Simulation summary

C14 Fe2Sc, (10-10) biaxial strain, ε = -2%; DFT (LDA); density of states within about 0.4 eV of the Fermi energy 0.910 states/eV per atom; spin polarisation in the vicinity of the Fermi level 3.04 %; maximum spin magnetic moment on a single atom 1.587 Bohr magnetons
CoRuSi4 (P4/mmm); SCAN; computed energy gap 0.00 eV
ZrO2 (P42/nmc), +1.2% biaxial strain in the (001) plane; DFT-PBEsol; ΔE vs. the undeformed cell 5.416 meV atom⁻¹; average in-plane stress (tensile positive) 6.545 GPa
AlScBi2O6 (R3); DFT-PBEsol; cell volume per atom 12.2 Å³ per atom